GGA-PBEsol predicts that the (101) surface of Ta2Ge (I4/mcm) (8.0 Å film) has a work function of 4.12 eV.
GGA-PBEsol predicts that the tetragonal MoW4Ta3(110) surface (P4/mmm, tetragonal) (11.3-Å-thick slab) has a surface energy of 3.27 J/m².
PBEsol+DMFT gives tetragonal IrCrHf2 (P4/mmm, tetragonal) a largest lasting moment of a d shell in the paramagnet of 0.954 μB, a largest instantaneous moment of a d shell of 2.178 μB and a mass enhancement of the quasiparticles of 1.643.
r²SCAN predicts that the tetragonal Al3Ru4Mo(100) surface (I4/mmm, tetragonal) (10.6-Å-thick slab) has a surface energy of 2.64 J/m².